Calculated properties

Within r2SCAN on r2SCAN+rVV10 geometries, a surface Si atom (bonded to O and 2 C, and to C of the adsorbate; 1.1 Å below the adsorbate-free surface's top heavy atom) beside reacted 3-hexyne (turned into C7H13 (with CH3 from the slab, on Si)) on a-SiO$_{2}$ with 2.1 OSiMe3/nm² and 2.1 OH/nm² (surface coverage 0.69 nm⁻²) (remark: one small patch, and a learned potential made the glass; the surface is metastable, as it has a lower form; other products may be lower) is found to have an atoms-in-molecules (AIM) charge on Si in the ground state of 2.90 e and a Bader charge of Si with the core hole (hole charge included) of 2.17 e.
A surface Si atom (bonded to 4 Ni and Si, and to Hf of the adsorbate; 0.2 Å above the adsorbate-free surface's top heavy atom) beside intact adsorbed Hf(NMe2)4 on bare (010) surface of NiSi (space group Pnma, b < a and b < c) (surface coverage 0.44 nm⁻²) was studied in r2SCAN on r2SCAN+rVV10 geometries (remark: the thin slab distorts; the surface is metastable, as it has a lower form; partly dissociated, with a bond stretched by over 18%), where its atoms-in-molecules (AIM) charge on Si in the ground state equals -0.02 e and its Bader charge of Si with the core hole (hole charge included) equals -0.70 e.
Within DFT (r2SCAN), an added Si atom (bonded to 2 O at 1.66 to 1.78 Å and 2 Ti at 2.50 to 2.54 Å; 2.0 Å into the orthorhombic Hf0.5Zr0.5O2 from the electrode's outer plane that the polarization points towards) at Si on Hf's site (2.0 Å into the orthorhombic Hf0.5Zr0.5O2 from the electrode's outer plane that the polarization points towards) in a stack of orthorhombic Hf$_{0.5}$Zr$_{0.5}$O$_{2}$ sandwiched between two TiN(111) electrodes with 5.6 extra O/nm² (remark: one small model of the interface; the oxide has a head-to-head domain wall; includes a wider rearrangement of the stack; atoms move off their sites) is found to have a silicon net charge from Bader partitioning of the ground-state density of 0.82 e and a change in the atom's electron count on creating its core hole, for bands within about 1 eV of the Fermi level of 0.00.
A Si atom (bonded to 2 F, and to 3 Mo of the surface) of intact adsorbed SiF2 on pristine Mo(110) (surface coverage 0.89 nm⁻²) was studied in r2SCAN on r2SCAN+rVV10 geometries, where its atoms-in-molecules (AIM) charge on Si in the ground state equals 1.25 e, its Bader charge of Si with the core hole (hole charge included) equals 0.88 e and its number of electrons gained by the adsorbate on core-hole formation from Bader analysis, which overestimates the charge transfer equals 1.22.
A surface Si atom (bonded to 3 Si, and to C of the adsorbate; 1.4 Å below the adsorbate-free surface's top heavy atom) beside reacted AlEt3 (split into C4H10AlF (with F from the slab, on F) and C2H5 (on Si)) on Si(100)-(2×1) with two F atoms per dimer, one at each end (surface coverage 0.85 nm⁻²) was studied in r2SCAN on r2SCAN+rVV10 geometries (remark: other products may be lower), where its atoms-in-molecules (AIM) charge on Si in the ground state equals 0.86 e and its Bader charge of Si with the core hole (hole charge included) equals -0.72 e.
Al on Si's site next to Si on Hf's site in HfSiO4 (I41/amd) (charge -1) was studied in DFT (r2SCAN), where its q$_{Bader}$(Si) for one atom 3.1 Å from the defect center equals 3.19 e, its q$_{Bader}$(O) for one atom 3.6 Å from the defect center equals -1.55 e, its q$_{Bader}$(O) for one atom 3.8 Å from the defect center equals -1.47 e, its q$_{Bader}$(Si) for one atom 3.9 Å from the defect center equals 3.18 e and its q$_{Bader}$(Hf) for one atom 4.3 Å from the defect center equals 2.73 e.
Within r2SCAN on r2SCAN+rVV10 geometries, a surface Si atom (bonded to 3 N, and to O of the adsorbate; 0.2 Å below the adsorbate-free surface's top heavy atom; one of 2 alike) beside reacted hexafluoroacetylacetone (enol) (split into C5HF6O2 (on N and Si) and H (on N)) on bare (0001) face of beta-Si$_{3}$N$_{4}$ (surface coverage 0.67 nm⁻²) (remark: the surface is metastable, as it has a lower form; other products may be lower) is found to have an atoms-in-molecules (AIM) charge on Si in the ground state of 3.12 e, a Bader charge of Si with the core hole (hole charge included) of 3.15 e and a difference between the highest and lowest initial-state Si 2p3/2 shifts of like atoms of 0.16 eV.
Within DFT (r2SCAN), F on O's site next to a vacancy of Zr in ZrSiO4 (I41/amd) (charge -1, atom: Si with 3 O at 1.60 to 1.61 Å and 1 F at 1.62 Å, 1.6 Å from the defect) is found to have a QTAIM atomic charge of Si in the ground state of 3.19 e and a Δq$_{Bader}$(Si) relative to the pristine bulk of 0.00 e.